Calculated properties

## c-In$_{2}$O$_{3}$, Cr$_{In}$ defect, charge 0, spin 3/2, on the In site with 6 O at a mean 2.18 Å, about S6 symmetry, nucleus: In with 6 O at 2.13 to 2.24 Å, 3.81 Å from the atom with the most spin, mean of 6 alike
DD-PBE0 on HSE06 geometries results
remark: the sign means little, as η is near 1
quadrupole coupling eQVzz/h of ¹¹⁵In: 117 MHz

## InGaZnO4 (P2/m), Hg on Ga's site, Ga and Zn ordered in rows, charge 0, spin 1/2, about Cs symmetry, nucleus: In with 6 O at 2.15 to 2.22 Å, 5.67 Å from the atom with the most spin, mean of 2 alike
HSE06 results
quadrupole coupling eQVzz/h of ¹¹⁵In: 159 MHz
field-gradient asymmetry η: 0.74
net spin on the atom (in its Voronoi cell): -0.001 electrons
net s spin on the atom (in its PAW sphere): -0.001 electrons
net p spin on the atom (in its PAW sphere): -0.001 electrons
net d spin on the atom (in its PAW sphere): 0.001 electrons